Computed values

When the reaction Zr* + 4 F* + 3 Si(CH3)3(OCH3)(g) → Zr vacancy + ZrF(OCH3)3(g) + 3 SiF(CH3)3(g) at a top Zr atom (originally bonded to 6 F) on β-ZrF4 (100) facet (1.54 nm^2 surface supercell) is calculated with RPBE//r²SCAN+rVV10 (remark: r2SCAN+rVV10 missed its lab check on which materials etch), the overall reaction energy per atom removed is 0.30 eV.

When the reaction Al* + 3 F* + HBr(g) → Al vacancy + AlF2Br(g) + HF(g) at a top Al atom (originally bonded to 5 F) on fivefold-coordinated site on the α-AlF3 (01-12) surface (1.92 nm^2 surface supercell) is calculated with rev-vdW-DF2//r²SCAN+rVV10 (remark: r2SCAN+rVV10 missed its lab check on which materials etch), the overall reaction energy per atom removed is 5.00 eV.